Calculated properties

DFT (PBEsol) run on hafnium titanium vanadium nitride (Hf4TiVN4) (No. 8) finished: bulk elastic modulus = 223 GPa
PET-OMat-S (machine-learned potential) run on Sc2PdCu2 (I4/mmm) finished: bulk elastic modulus = 104 GPa
PET-OMat-S+D3(BJ) (machine-learned potential) run on Cd1 Hg1 S1 Se2 Zn1 (No. 1) finished: bulk elastic modulus = 56 GPa
MACE-MPA-0 (machine-learned potential) run on chromium titanium hafnium nitride (CrTiHfN3) (No. 156) (remark: not the ground state) finished: bulk elastic modulus = 245 GPa
DFT (PBEsol) run on K4NiPdTe4 (C2/m) finished: bulk elastic modulus = 25 GPa
PET-OMat-S+D3(BJ) (machine-learned potential) run on zinc mercury selenide (Zn5HgSe6) (No. 1) finished: bulk elastic modulus = 65 GPa
MACE-MPA-0 (machine-learned potential) run on intermetallic YNiIn2 (No. 63) finished: bulk elastic modulus = 74 GPa
PET-MAD-S 1.6+D3(BJ) (machine-learned potential) run on mercury zinc cadmium sulfide (HgZnCd2S4) (No. 38) finished: bulk elastic modulus = 63 GPa
DFT (PBEsol) run on Br5 Sb1 Sr4 (No. 12) finished: bulk elastic modulus = 14 GPa
DFT (PBEsol) run on Cu3 S4 Sb1 (No. 215) finished: bulk elastic modulus = 82 GPa
MACE-MPA-0 (machine-learned potential) run on silver gold tin antimonide (Ag3AuSn4Sb4) (No. 215) finished: bulk elastic modulus = 54 GPa
PET-MAD-S 1.6 (machine-learned potential) run on Br1 Cl5 K1 Na2 Y1 (No. 1) finished: bulk elastic modulus = 19 GPa
PET-OMat-S (machine-learned potential) run on As2 Hf3 P2 Zr3 (No. 8) (remark: doubtful: it relaxed to a cell whose proportions differ from the given one's by over 8%) finished: bulk elastic modulus = 125 GPa
DFT (PBEsol) run on Fr3K2AgSbP (R3m) finished: bulk elastic modulus = 17 GPa
PET-OMAD-S (machine-learned potential) run on intermetallic CdSnBi2 (No. 122) finished: bulk elastic modulus = 36 GPa
PET-OMat-S (machine-learned potential) run on intermetallic RuCoCu2 (No. 123) finished: bulk elastic modulus = 182 GPa
PBEsol+D3 run on Ba3 Po4 Sr1 (No. 221) finished: bulk elastic modulus = 34 GPa
DFT (PBEsol) run on Ru1 Se1 Te1 (No. 14) finished: bulk elastic modulus = 134 GPa
MACE-MPA-0+D3(BJ) (machine-learned potential) run on Nb4Ir4Ga2BiSb (I-4) finished: bulk elastic modulus = 179 GPa
DFT (PBEsol) run on hafnium zirconium carbide (HfZr4C4) (No. 87) finished: bulk elastic modulus = 197 GPa
MACE-MPA-0 (machine-learned potential) run on lanthanum iridium rhodium oxide (LaIrRhO6) (No. 149) (remark: not the ground state) finished: bulk elastic modulus = 131 GPa
PET-OMat-S (machine-learned potential) run on intermetallic Fe7Co (No. 69) finished: bulk elastic modulus = 60 GPa
MACE-MPA-0 (machine-learned potential) run on cobalt nickel indium antimonide (CoNiInSb) (No. 4) finished: bulk elastic modulus = 109 GPa
MACE-MPA-0 (machine-learned potential) run on intermetallic Ti3Mn5In (No. 44) finished: bulk elastic modulus = 98 GPa